HfTiO4 [Pmmm], -1.5% uniaxial strain along [010]
functional: PBE
remark: doubtful
effective mass of electrons: 1.01 mₑ

FeNbO4 [Cmmm]
functional: PBEsol
remark: not the ground state; doubtful
electronic density of states near the Fermi level (within about 0.2 eV): 0.169 states/eV per atom
spin polarization P close to the Fermi level: -30.64 %

rhombohedral Ni3CdCs4F12 [No. 166], +3.6% equibiaxial strain in (0001)
functional: PBEsol
remark: doubtful
effective mass of electrons: 6.61 mₑ

10H-ZnS [P63mc]
functional: LDA
computed minimum direct band gap: 2.220 eV
expt.: ZnS (zincblende, F-43m): band gap 3.54 eV (300 K, direct)

SrZrCo4As4 [C2/m], spins alternating (110) planes
functional: PBE
electronic density of states near the Fermi level (within about 0.2 eV): 1.178 states/eV per atom
max. atomic spin moment ms: 0.001 Bohr magnetons

tetragonal YMg2CAs [No. 99]
functional: r2SCAN
electronic density of states near the Fermi level (within about 0.2 eV): 0.060 states/eV per atom

rhombohedral double perovskite IrLaBa2O6, -2.4% equibiaxial strain in (0001)
functional: PBE
relative change in the (0001) interplanar spacing: 3.969 %

orthorhombic VTiO4 [No. 30], -2% [001] uniaxial strain
functional: r2SCAN
remark: doubtful: the run may have ended in a false, metastable or unconverged electronic or spin state
lattice parameter a: 4.896 Å
unit-cell edge length b: 4.533 Å
density: 4.539 g/cm3
mean nearest-neighbour distance: 1.856 Å
minimum first-shell distance around V: 1.846 Å
maximum first-shell bond length around vanadium: 2.017 Å

tetragonal NbTiN2 [No. 123], +0.8% equibiaxial strain in (110)
functional: PBEsol
electronic density of states near the Fermi level (within about 0.2 eV): 0.474 states/eV per atom
E_strained − E_unstrained: 2.661 meV per atom
⟨σ∥⟩ (tension positive): 6.082 GPa

monoclinic Pt3NiSi4 [No. 6], +1% equibiaxial strain in (100)
functional: SevenNet-0 (machine-learned potential)
volume per atom: 14.7 Å³ per atom

tetragonal LiKTe [No. 129], +2% biaxial strain parallel to (001), zero out-of-plane strain
functional: HSE03
computed energy gap: 2.89 eV

As2Te3, sheet
functional: PBE
IP: 4.79 eV

trigonal InAu [No. 164]
functional: revPBE
remark: doubtful
Fermi-surface average of vF: 8.602 10⁵ m/s

BeCe2As2Te [P-6m2], at 6 GPa
functional: PBEsol
volume per atom: 27.4 Å³ per atom

tetragonal PbSi2Ge3 [No. 119]
functional: AM05
volume per atom: 24.8 Å³ per atom

monoclinic PtFeGe2 [No. 4]
functional: PBE
lattice parameter a: 4.790 Å
unit-cell edge length b: 4.710 Å
unit-cell parameter c: 5.319 Å
density: 10.97 g/cm3
mean nearest-neighbour distance: 2.453 Å
lattice parameter β (conventional cell): 91.18 degrees